When the reaction Hf(HN(CH3)2)(N(CH3)2)3(NH2)* → Hf(N(CH3)2)3(NH2)* + HN(CH3)2* on Hf/N-terminated HfN(100) is calculated with rev-vdW-DF2 (remark: this method missed its lab check), the activation barrier from the adsorbed reactant is 0.74 eV. We ran rev-vdW-DF2 on SiH₂I₂* dissociation into SiHI₂* and H* on Si-terminated NiSi₂(111) with 15.6 preadsorbed Ni atoms per nm² (periodic surface cell of 1.15 square nanometres) (remark: this method missed its lab check on clean surfaces' barriers; an adsorbed state may be short-lived; it may split as it lands) and found that its activation barrier from the adsorbed reactant is 0.06 eV. When the reaction Si2Cl6* → 2 SiCl3* on Ni/Si-terminated NiSi(111) precovered with 1.9 Me-amd per nm² (1.54 nm² cell, Me-amd: N,N'-dimethylacetamidinate) is calculated with r²SCAN+rVV10//rev-vdW-DF2 (remark: the same calculation in rev-vdW-DF2 missed its lab check on clean surfaces' barriers; the search may have missed a lower arrangement of the layer; only an estimate, as no saddle converged), the activation barrier from the adsorbed reactant is 0.85 eV and the energy of the transition state relative to the gas-phase reactant is 0.13 eV. We ran rev-vdW-DF2 on the loss of one F atom from adsorbed MoOF₄ to the Mo(110) surface, leaving MoOF₃* and F*, at a NH precoverage of 10.7 per nm² (periodic surface cell of 1.12 square nanometres) (remark: this method missed its lab check on clean surfaces' barriers; the barrier may be too high, as the path starts above the reactants' lowest state; the layer rearranges into a higher form than its reference, and a lower one may exist) and found that its activation barrier from the adsorbed reactant is 0.68 eV, its energy of the transition state relative to the gas-phase reactant is -1.86 eV and its energy of the transition state less that on the clean surface, both relative to the gas is 1.57 eV. We ran r²SCAN+rVV10//rev-vdW-DF2 on the dissociation of adsorbed SiH₂Cl₂ into adsorbed SiH₂Cl and adsorbed Cl on the Si-terminated (011) surface of IrSi (b < a < c setting) precovered with 7.6 Si per nm² (periodic surface cell of 1.57 square nanometres) (remark: the same calculation in rev-vdW-DF2 missed its lab check on clean surfaces' barriers) and found that its activation barrier from the adsorbed reactant is 0.47 eV and its energy of the transition state relative to the gas-phase reactant is 0.01 eV. When SiH₃N(CH₃)₂(ads) → SiH₂N(CH₃)₂(ads) + H(ads) on TaSi₂(10-12) (Si termination, Si precoverage 11.8 nm⁻²) (periodic surface cell of 1.53 square nanometres) is calculated with RPBE//rev-vdW-DF2 (remark: the saddle has no imaginary mode on a rigid slab), the activation barrier from the adsorbed reactant is 0.81 eV and the energy of the transition state relative to the gas-phase reactant is 0.71 eV. We ran optB88-vdW//rev-vdW-DF2 on the reaction ZrF* → Zr* + F* on Si-terminated ZrSi2(021) (axes c < a < b) (remark: the same calculation in rev-vdW-DF2 missed its lab check) and found that its activation barrier from the adsorbed reactant is 1.68 eV. We ran RPBE//rev-vdW-DF2 on the *Si(CH₃)(OC(CH₃)(CHC(CH₃)(O))) → *SiOC(CH₃)(CHC(CH₃)(O)) + *CH₃ step on platinum (111) (remark: the barrier may be too low, as DFT didn't follow the whole path) and found that its activation barrier from the adsorbed reactant is 1.60 eV. When the reaction RuO4* → RuO3* + O* on Al-terminated RuAl(100) precovered with 16.7 H per nm² (1.07 nm² cell) is calculated with rev-vdW-DF2 (remark: this method missed its lab check on clean surfaces' barriers; the surface itself rearranges; the layer rearranges into a higher form than its reference, and a lower one may exist; the saddle has no imaginary mode on a rigid slab), the activation barrier from the adsorbed reactant is 0.94 eV. When H atom transfer from adsorbed CHNH to the Al-terminated NiAl(100) surface, leaving CNH* is calculated with rev-vdW-DF2 (remark: this method missed its lab check), the activation barrier from the adsorbed reactant is 1.72 eV. We ran r²SCAN+rVV10//rev-vdW-DF2 on the reaction Ir(MeCp)(cod)* → Ir(cyclo[C(CH2)CHCHCHCH])(cod)* + H* on Ir(211) precovered with 7.7 O per nm² (1.82 nm² cell, cod: 1,5-cyclooctadiene) (remark: the same calculation in rev-vdW-DF2 missed its lab check on clean surfaces' barriers; an adsorbed state may be short-lived) and found that its activation barrier from the adsorbed reactant is 0.65 eV. When the dissociation of adsorbed CH₂NH₂ into adsorbed CHNH₂ and H on the Si/Ti-terminated Ti₅Si₃(0001) surface is calculated with RPBE//rev-vdW-DF2 (remark: the program warned about an electronic state; the barrier may be too low, as DFT didn't follow the whole path), the activation barrier from the adsorbed reactant is 1.10 eV. When the reaction CpH* → (Cp)* + H* on Ni-terminated δ-Ni2Si(100) (axes b < a < c) precovered with 15.3 Si per nm² (periodic surface cell of 1.05 square nanometres) is calculated with r²SCAN+rVV10//rev-vdW-DF2 (remark: the same calculation in rev-vdW-DF2 missed its lab check on clean surfaces' barriers), the activation barrier from the adsorbed reactant is 1.35 eV, the energy of the transition state relative to the gas-phase reactant is -0.19 eV and the energy of the transition state less that on the clean surface, both relative to the gas is 1.15 eV. We ran rev-vdW-DF2 on the reaction Al(CH3)2Cl* → Al(CH3)2* + Cl* on Al-terminated γ-TiAl(110) precovered with 7.3 Br per nm² (1.37 nm² cell) (remark: this method missed its lab check on clean surfaces' barriers; the surface itself rearranges; the layer has a lower arrangement that the search missed; may include a further rebuilding of the surface) and found that its activation barrier from the adsorbed reactant is 0.55 eV. We ran optB88-vdW//rev-vdW-DF2 on the reaction Al(MeCp)Cl2* → Al(MeCp)Cl* + Cl* on Al-terminated D023-ZrAl3(110) (remark: the same calculation in rev-vdW-DF2 missed its lab check) and found that its activation barrier from the adsorbed reactant is 0.07 eV and its energy of the transition state relative to the gas-phase reactant is -2.33 eV. When the reaction NbBr5* → NbBr4* + Br* on Si-terminated NbSi2(10-12) precovered with 16.9 Nb per nm² (1.53 nm² cell) is calculated with r²SCAN+rVV10//rev-vdW-DF2 (remark: the same calculation in rev-vdW-DF2 missed its lab check on clean surfaces' barriers; the surface itself rearranges; a bond is so stretched that an adsorbate may be little more than its pieces; the layer rearranges into a lower form than its reference; an adsorbed state may be short-lived; it may split as it lands; counts from the reactant's rearranged layer; the layer is metastable; only an estimate, as no saddle converged; the top lies below the separated reactants or products), the activation barrier from the adsorbed reactant is -0.12 eV. We ran RPBE//rev-vdW-DF2 on the reaction Co(CH3CH(CH3)NC(CH2)NCH(CH3)CH3)* → Co* + CH3CH(CH3)NC(CH2)NCH(CH3)CH3* on Co/Si-terminated CoSi2(110) (remark: the saddle has no imaginary mode on a rigid slab; the barrier may be too low, as DFT didn't follow the whole path) and found that its activation barrier from the adsorbed reactant is 0.55 eV. We ran RPBE//rev-vdW-DF2 on CH₃CHCH(ads) → CH₂CHCH(ads) + H(ads) on Al/Cu-terminated η2-CuAl(001) in the b < c < a axis setting and found that its activation barrier from the adsorbed reactant is 1.22 eV. When the reaction Si3H8* → SiH3SiHSiH3* + H* on Si-terminated C54-TiSi2(111) precovered with 5.9 I per nm² (1.36 nm² cell) is calculated with optB88-vdW//rev-vdW-DF2 (remark: the same calculation in rev-vdW-DF2 missed its lab check on clean surfaces' barriers; it may split as it lands; the layer has a lower arrangement that the search missed), the activation barrier from the adsorbed reactant is 1.27 eV. We ran r²SCAN+rVV10//rev-vdW-DF2 on Al–ligand bond cleavage on Al-terminated Ni₂Al₃(10-11) (Al(CH₃CH(CH₂)CH₃)Cl* → AlCl* + CH₃CH(CH₂)CH₃*) (remark: the same calculation in rev-vdW-DF2 missed its lab check; the barrier may be too low, as DFT didn't follow the whole path) and found that its activation barrier from the adsorbed reactant is 0.43 eV. When the reaction SiH4* → SiH3* + H* on Si-terminated tetragonal MoSi2(112) precovered with 3.6 (Cp) per nm² (periodic surface cell of 1.65 square nanometres) is calculated with optB88-vdW//rev-vdW-DF2 (remark: the same calculation in rev-vdW-DF2 missed its lab check on clean surfaces' barriers; the barrier may be too high, as the path starts above the reactants' lowest state; the layer rearranges into a higher form than its reference, and a lower one may exist; the search may have missed a lower arrangement of the layer), the activation barrier from the adsorbed reactant is 1.12 eV and the energy of the transition state relative to the gas-phase reactant is 0.82 eV. When the reaction Ru(cymene)(tmm)* → Ru(cyclo[C(CH(CH3)2)CHCHC(CH2)CHCH])(tmm)* + H* on Ru(0001) precovered with 7.5 CO per nm² (1.59 nm² cell, cymene: p-cymene, tmm: trimethylenemethane) is calculated with optB88-vdW//rev-vdW-DF2 (remark: the same calculation in rev-vdW-DF2 missed its lab check on clean surfaces' barriers), the activation barrier from the adsorbed reactant is 0.82 eV and the energy of the transition state less that on the clean surface, both relative to the gas is 0.31 eV. We ran RPBE//rev-vdW-DF2 on SiCl₄* dissociation to SiCl₃* and Cl* on the Co/Si-terminated CoSi(100) surface at a preadsorbed CH₂CHCH₂ coverage of 3.4 nm⁻² (periodic surface cell of 1.17 square nanometres) (remark: the layer rearranges into a higher form than its reference, and a lower one may exist; the reactant is unbound in this method, so this means little) and found that its activation barrier from the adsorbed reactant is 1.97 eV. We ran r²SCAN+rVV10//rev-vdW-DF2 on SiCl₃* dissociation to SiCl₂* + Cl* over Si-terminated HfSi(210) (lattice constants b < c < a) (remark: the same calculation in rev-vdW-DF2 missed its lab check) and found that its activation barrier from the adsorbed reactant is 0.12 eV.